First-principles data

PET-OMat-S (machine-learned potential) predicts that MgCdCo2O4 (Pm) (remark: not the ground state) has a frequency of the lowest Γ-point optical mode (negative values denote imaginary frequencies) of 62.53 1/cm.
GGA-PBEsol gives ordered In$_{0.5}$Ga$_{0.5}$N (R-3m, #166) (at 16 GPa) a frequency of the lowest Γ-point optical mode (negative values denote imaginary frequencies) of 151.8 1/cm.
r²SCAN predicts that NiAs-type NiSb ((0001)-plane biaxial strain: +2%) has a frequency of the lowest Γ-point optical mode (negative values denote imaginary frequencies) of 115.8 1/cm.
PET-OMat-S (machine-learned potential) gives HfMoTi$_{2}$O$_{8}$ (hafnium molybdenum titanium oxide) (C222, #21) a frequency of the lowest Γ-point optical mode (negative values denote imaginary frequencies) of -97.36 1/cm.
DFT-LDA gives SnGeS2 (Pmn21) a frequency of the lowest Γ-point optical mode (negative values denote imaginary frequencies) of 49.16 1/cm.
MACE-MPA-0 (machine-learned potential) gives Na$_{2}$BiVO$_{6}$ (sodium bismuth vanadium oxide) (R3, #146) a frequency of the lowest Γ-point optical mode (negative values denote imaginary frequencies) of 102.0 1/cm.
GGA-PBEsol predicts that ordered Ga$_{0.75}$Al$_{0.25}$N (Amm2, #38) (-1% [010] uniaxial strain) has a frequency of the lowest Γ-point optical mode (negative values denote imaginary frequencies) of 133.8 1/cm, a mean electronic dielectric constant ε$_{∞}$ of 5.507 and a n$_{avg}$ (long-wavelength limit, mean over directions) of 2.347.
GGA-PBE predicts that InGaB$_{2}$N$_{4}$ (P3m1, #156) has a frequency of the lowest Γ-point optical mode (negative values denote imaginary frequencies) of 83.09 1/cm.
GGA-PBE predicts that LaAg$_{3}$Si$_{2}$ (lanthanum silver silicide) (P6/mmm, #191) has a frequency of the lowest Γ-point optical mode (negative values denote imaginary frequencies) of 56.35 1/cm.
PET-MAD-S 1.6+D3(BJ) (machine-learned potential) gives an isolated sheet of As$_{2}$Te$_{3}$ a frequency of the lowest Γ-point optical mode (negative values denote imaginary frequencies) of 24.08 1/cm.
GGA-PBE predicts that ordered CdS$_{0.5}$Se$_{0.5}$ (P-4m2, #115) has a frequency of the lowest Γ-point optical mode (negative values denote imaginary frequencies) of 46.43 1/cm.
PET-OMAD-S (machine-learned potential) gives intermetallic MgW (Cmmm, #65) ((001)-plane biaxial strain: +1.5%) a frequency of the lowest Γ-point optical mode (negative values denote imaginary frequencies) of 99.66 1/cm.